[r2SCAN+rVV10] Ni2Te2Y5 in Cmcm, #63: interband ε_2 at 0.5 eV = 54, interband ε_2 at 0.75 eV = 29, interband ε_2 at 1 eV = 26, interband ε_2 at 1.25 eV = 19, interband ε_2 at 1.5 eV = 16, interband ε_2 at 2 eV = 11
[DFT (r2SCAN)] Fe2NiGaN in P4/mmm: interband ε_2 at 0.5 eV = 23, interband ε_2 at 0.75 eV = 21, interband ε_2 at 1 eV = 24, interband ε_2 at 1.25 eV = 22, interband ε_2 at 1.5 eV = 22, interband ε_2 at 2 eV = 22